- potassium–chromium neutral-atom pair in isolation, lowest state identified, atoms colliding head-on, vs. initial relative kinetic energy: scalar-relativistic Hartree-Fock (remark: not checked against measurements) minimum interatomic separation R_min in a collision at 1000 eV 0.4847 Å, minimum interatomic separation R_min in a collision at 3000 eV 0.3234 Å
- magnesium–gold neutral-atom pair in isolation, lowest state identified, atoms colliding head-on, vs. initial relative kinetic energy: scalar-relativistic PBE0 (remark: not checked against measurements) minimum interatomic separation R_min in a collision at 1000 eV 0.556 Å, minimum interatomic separation R_min in a collision at 3000 eV 0.385 Å
- tin–cesium neutral-atom pair in isolation, lowest state identified, atoms colliding head-on, vs. initial relative kinetic energy: scalar-relativistic ωB97M-V (remark: not checked against measurements) minimum interatomic separation R_min in a collision at 1 eV 2.494 Å, minimum interatomic separation R_min in a collision at 3 eV 2.267 Å, minimum interatomic separation R_min in a collision at 10 eV 1.955 Å, minimum interatomic separation R_min in a collision at 30 eV 1.642 Å, minimum interatomic separation R_min in a collision at 100 eV 1.295 Å, minimum interatomic separation R_min in a collision at 300 eV 1.015 Å
- phosphorus–yttrium neutral-atom pair in isolation, lowest state identified, atoms colliding head-on, vs. initial relative kinetic energy: scalar-relativistic PBE0 (remark: not checked against measurements) minimum interatomic separation R_min in a collision at 1000 eV 0.524 Å, minimum interatomic separation R_min in a collision at 3000 eV 0.3486 Å
- chlorine–tin neutral-atom pair in isolation, lowest state identified, atoms colliding head-on, vs. initial relative kinetic energy: scalar-relativistic r2SCAN (remark: not checked against measurements) minimum interatomic separation R_min in a collision at 1 eV 1.793 Å, minimum interatomic separation R_min in a collision at 3 eV 1.726 Å, minimum interatomic separation R_min in a collision at 10 eV 1.579 Å, minimum interatomic separation R_min in a collision at 30 eV 1.368 Å, minimum interatomic separation R_min in a collision at 100 eV 1.077 Å, minimum interatomic separation R_min in a collision at 300 eV 0.819 Å
- chlorine–cadmium neutral-atom pair in isolation, lowest state identified, atoms colliding head-on, vs. initial relative kinetic energy: scalar-relativistic r2SCAN (remark: not checked against measurements) minimum interatomic separation R_min in a collision at 1000 eV 0.572 Å, minimum interatomic separation R_min in a collision at 3000 eV 0.3885 Å
- indium–iodine neutral-atom pair in isolation, lowest state identified, atoms colliding head-on, vs. initial relative kinetic energy: scalar-relativistic r2SCAN (remark: not checked against measurements) minimum interatomic separation R_min in a collision at 1000 eV 0.735 Å, minimum interatomic separation R_min in a collision at 3000 eV 0.530 Å
- oxygen–rhenium neutral-atom pair in isolation, lowest state identified, atoms colliding head-on, vs. initial relative kinetic energy: scalar-relativistic ωB97M-V (remark: not checked against measurements; lacks spin-orbit coupling, which matters here) minimum interatomic separation R_min in a collision at 1 eV 1.320 Å, minimum interatomic separation R_min in a collision at 3 eV 1.284 Å, minimum interatomic separation R_min in a collision at 10 eV 1.197 Å, minimum interatomic separation R_min in a collision at 30 eV 1.061 Å, minimum interatomic separation R_min in a collision at 100 eV 0.865 Å
- niobium–barium neutral-atom pair in isolation, lowest state identified, atoms colliding head-on, vs. initial relative kinetic energy: scalar-relativistic LDA (remark: not checked against measurements) minimum interatomic separation R_min in a collision at 1 eV 1.997 Å, minimum interatomic separation R_min in a collision at 3 eV 1.907 Å, minimum interatomic separation R_min in a collision at 10 eV 1.737 Å, minimum interatomic separation R_min in a collision at 30 eV 1.518 Å, minimum interatomic separation R_min in a collision at 100 eV 1.238 Å, minimum interatomic separation R_min in a collision at 300 eV 0.971 Å
- niobium–antimony neutral-atom pair in isolation, lowest state identified, atoms colliding head-on, vs. initial relative kinetic energy: scalar-relativistic PBE0 (remark: not checked against measurements) minimum interatomic separation R_min in a collision at 1 eV 2.021 Å, minimum interatomic separation R_min in a collision at 3 eV 1.934 Å, minimum interatomic separation R_min in a collision at 10 eV 1.758 Å, minimum interatomic separation R_min in a collision at 30 eV 1.521 Å, minimum interatomic separation R_min in a collision at 100 eV 1.224 Å, minimum interatomic separation R_min in a collision at 300 eV 0.951 Å
- bromine–lanthanum neutral-atom pair in isolation, lowest state identified, atoms colliding head-on, vs. initial relative kinetic energy: scalar-relativistic LDA (remark: not checked against measurements) minimum interatomic separation R_min in a collision at 1000 eV 0.687 Å, minimum interatomic separation R_min in a collision at 3000 eV 0.4847 Å
- lithium–nitrogen neutral-atom pair in isolation, lowest state identified, atoms colliding head-on, vs. initial relative kinetic energy: scalar-relativistic CCSD(T) (remark: not checked against measurements) minimum interatomic separation R_min in a collision at 1 eV 1.269 Å, minimum interatomic separation R_min in a collision at 3 eV 1.160 Å, minimum interatomic separation R_min in a collision at 10 eV 0.911 Å, minimum interatomic separation R_min in a collision at 30 eV 0.638 Å, minimum interatomic separation R_min in a collision at 100 eV 0.4213 Å, minimum interatomic separation R_min in a collision at 300 eV 0.2743 Å
- an isolated pair of neutral O and Sr atoms, lowest electronic state found, head-on collision, by centre-of-mass energy: scalar-relativistic r2SCAN (remark: not checked against measurements) minimum interatomic separation R_min in a collision at 1 eV 1.418 Å, minimum interatomic separation R_min in a collision at 3 eV 1.363 Å, minimum interatomic separation R_min in a collision at 10 eV 1.235 Å, minimum interatomic separation R_min in a collision at 30 eV 1.059 Å, minimum interatomic separation R_min in a collision at 100 eV 0.844 Å, minimum interatomic separation R_min in a collision at 300 eV 0.643 Å
- silicon–niobium neutral-atom pair in isolation, lowest state identified, atoms colliding head-on, vs. initial relative kinetic energy: scalar-relativistic MP2 (remark: not checked against measurements) minimum interatomic separation R_min in a collision at 1 eV 1.742 Å, minimum interatomic separation R_min in a collision at 3 eV 1.661 Å, minimum interatomic separation R_min in a collision at 10 eV 1.491 Å, minimum interatomic separation R_min in a collision at 30 eV 1.274 Å, minimum interatomic separation R_min in a collision at 100 eV 1.014 Å, minimum interatomic separation R_min in a collision at 300 eV 0.757 Å
- system of two uncharged Si atoms in free space, lowest state identified, atoms colliding head-on, vs. initial relative kinetic energy: scalar-relativistic MP2 (remark: not checked against measurements) minimum interatomic separation R_min in a collision at 1000 eV 0.392 Å, minimum interatomic separation R_min in a collision at 3000 eV 0.2386 Å
- argon–chromium neutral-atom pair in isolation, lowest state identified, atoms colliding head-on, vs. initial relative kinetic energy: scalar-relativistic LDA (remark: not checked against measurements) minimum interatomic separation R_min in a collision at 1000 eV 0.4764 Å, minimum interatomic separation R_min in a collision at 3000 eV 0.3172 Å
- yttrium–molybdenum neutral-atom pair in isolation, lowest state identified, atoms colliding head-on, vs. initial relative kinetic energy: scalar-relativistic PBE0 (remark: not checked against measurements) minimum interatomic separation R_min in a collision at 1000 eV 0.656 Å, minimum interatomic separation R_min in a collision at 3000 eV 0.4679 Å
- an isolated pair of neutral Tc and Au atoms, lowest electronic state found, head-on collision, by centre-of-mass energy: scalar-relativistic r2SCAN (remark: not checked against measurements) minimum interatomic separation R_min in a collision at 300 eV 0.970 Å, minimum interatomic separation R_min in a collision at 1000 eV 0.736 Å, minimum interatomic separation R_min in a collision at 3000 eV 0.539 Å
- yttrium–iodine neutral-atom pair in isolation, lowest state identified, atoms colliding head-on, vs. initial relative kinetic energy: scalar-relativistic PBE0 (remark: not checked against measurements) minimum interatomic separation R_min in a collision at 1000 eV 0.704 Å, minimum interatomic separation R_min in a collision at 3000 eV 0.498 Å
- vanadium–bromine neutral-atom pair in isolation, lowest state identified, atoms colliding head-on, vs. initial relative kinetic energy: scalar-relativistic MP2 (remark: not checked against measurements; less sure, as one determinant describes the pair poorly) minimum interatomic separation R_min in a collision at 1 eV 1.752 Å, minimum interatomic separation R_min in a collision at 3 eV 1.677 Å, minimum interatomic separation R_min in a collision at 10 eV 1.515 Å
- an isolated pair of neutral Ne and Cd atoms, lowest electronic state found, head-on collision, by centre-of-mass energy: scalar-relativistic PBE0 (remark: not checked against measurements) minimum interatomic separation R_min in a collision at 1000 eV 0.4922 Å, minimum interatomic separation R_min in a collision at 3000 eV 0.3231 Å
- selenium–bromine neutral-atom pair in isolation, lowest state identified, atoms colliding head-on, vs. initial relative kinetic energy: scalar-relativistic Hartree-Fock (remark: not checked against measurements) minimum interatomic separation R_min in a collision at 1000 eV 0.614 Å, minimum interatomic separation R_min in a collision at 3000 eV 0.4276 Å
- strontium–iodine neutral-atom pair in isolation, lowest state identified, atoms colliding head-on, vs. initial relative kinetic energy: scalar-relativistic ωB97M-V (remark: not checked against measurements) minimum interatomic separation R_min in a collision at 1000 eV 0.702 Å, minimum interatomic separation R_min in a collision at 3000 eV 0.4941 Å
- beryllium–scandium neutral-atom pair in isolation, lowest state identified, atoms colliding head-on, vs. initial relative kinetic energy: scalar-relativistic CCSD(T) (remark: not checked against measurements; less sure, as one determinant describes the pair poorly) minimum interatomic separation R_min in a collision at 1 eV 2.009 Å, minimum interatomic separation R_min in a collision at 3 eV 1.705 Å, minimum interatomic separation R_min in a collision at 10 eV 1.234 Å